Computed values

amorphous InGaZnO_x (In/Ga/Zn molar ratio 2/1/1), Ga atom (bonded to 5 O; to 4 O without the defect; 3.96 Å from the defect) at interstitial H (charge -1; as H on metal; nearest metals In at 1.8 Å, Zn at 1.9 Å, Zn at 1.9 Å, Zn at 2.3 Å and Ga at 3.2 Å) by r2SCAN (remark: such values missed their lab check; a learned potential made the glass; usually not the lowest form at this charge; the sign means little, as η is near 1) -> NQCC C_Q for Ga-71 -18.7 MHz, η<sub>Q</sub> 0.99
amorphous InGaZnO_x (In/Ga/Zn molar ratio 2/2/1), Ga atom (bonded to 4 O; 3.73 Å from the defect) at interstitial H (charge +1; as a hydroxyl; nearest metals Ga at 2.4 Å, In at 2.5 Å, Ga at 2.5 Å, Zn at 2.6 Å and Ga at 2.9 Å) by HSE06 on r2SCAN geometries (remark: such values missed their lab check; a learned potential made the glass) -> NQCC C_Q for Ga-71 18.4 MHz
a-InGaZnO<sub>4</sub> cooled at a rate of 270 × 10¹² K/s, Ga atom (bonded to 4 O; 3.38 Å from the defect) at an O vacancy holding one H (charge -1; as H on metal; the missing O was bonded to 1 In and 2 Ga; nearest metals Ga at 1.7 Å, Ga at 1.8 Å, In at 2.5 Å, Ga at 3.4 Å and Zn at 3.4 Å) by HSE06 on r2SCAN geometries (remark: such values missed their lab check; a learned potential made the glass; metals trap two of the electrons, and in HSE06 such forms are almost never as stable as charge +1; includes a lasting rearrangement of the glass) -> NQCC C_Q for Ga-71 13.1 MHz
indium gallium oxide (amorphous, 1 In per 1 Ga), Ga atom (bonded to 5 O at 1.85 to 2.35 Å), melt-quench model no. 2, without defects by r2SCAN (remark: such values missed their lab check; a learned potential made the glass) -> NQCC C_Q for Ga-71 -23.3 MHz, η<sub>Q</sub> 0.24